Formula & Space group & Theory & Result \\
\hline
Tl$_{6}$SI$_{2}$Cl$_{2}$ & #12 & r2SCAN+rVV10 & normalized first moment of the occupied I 5p projected density of states about the VBM -2.01 eV; number of electrons in occupied 3p states per Cl atom 5.4; normalized first moment of the occupied Cl 3p projected density of states about the VBM -2.83 eV \\
SbH$_{2}$Cl$_{6}$ & #15 & r2SCAN+rVV10 & normalized first moment of the occupied Cl 3p projected density of states about the VBM -2.68 eV \\